{"formula": "AlIn2PAs2", "sg": "No. 156", "xc": "MACE-MPA-0 (machine-learned potential)", "cell volume per atom [Å³/atom]": 26.4}
{"formula": "NaCs2Br3 (11-20) surface", "sg": "No. 164", "case": "4.7 Å thin film", "xc": "HSE06@PBE", "calculated band gap [eV]": 5.16}
{"formula": "ordered Sn0.25Ge0.75 (11-20) surface", "sg": "No. 160", "case": "10.6 Å layer with hydrogen surface passivation", "xc": "r²SCAN", "conduction band minimum below the vacuum level [eV]": 3.92}
{"formula": "zinc-blende Si0.5Ge0.5 (110) surface", "case": "9.9 Å layer with hydrogen surface passivation", "xc": "BLYP", "E_vac − E_VBM [eV]": 4.42}